Computed values

S diffusion along the coincidence interface of Rh(111) with bcc Ta(110), coincidence lattice with 6:5 surface cells, θ = 19.5°, ε(Ta) = -0.4%, -2.4% by RPBE (remark: the same calculation in r2SCAN missed its lab check; an idealized interface; may depend on the cell's width; metastable, as the host can rebuild around the defect) => energy difference between the substitutional S–vacancy pair on Rh sites and the most stable state of S there 0.77 eV